* hexagonal Co (No. 194), transition: Curie: PBE force theorem, mean field Curie point from molecular-field theory with force-theorem exchange constants 1581 K
* cubic RbLiSi2 (No. 227): DFT-r2SCAN V/N 28.7 Å³ per atom
* monoclinic Ti2Nb3 (No. 12): DFT-PBE bulk modulus 139 GPa
* Mn2(OH)3I (P21/m): r²SCAN+rVV10 max. atomic moment 4.19 μ_B, net magnetization 0.00 T, energy of the lowest non-ferromagnetic order relative to the ferromagnetic state -23 meV per magnetic atom
* wurtzite BeO (No. 186): r²SCAN+rVV10 theoretical density 3.05 g/cc, cohesive energy 6.39 eV per atom [observed: density = 3.0104 g/cm³ (bromellite, X-ray density), cohesive energy = 1183.1 kJ/mol (298 K, enthalpy of atomisation at 298.15 K)]
* SrMgTiO4 (P4mm): DFT-r2SCAN V/N 12.2 Å³ per atom
* Cs2Zn3S4 (Ibam): DFT-HSE06 calculated electronic band gap 4.09 eV
* parakeldyshite (Na2ZrSi2O7) (No. 2): DFT-r2SCAN theoretical density 3.40 g/cc, E_compound − E_competing phases -8 meV/atom, cohesive energy 6.09 eV per atom [observed: density = 3.34 g/cm³ (triclinic, single crystal, X-ray density, X-ray diffraction)]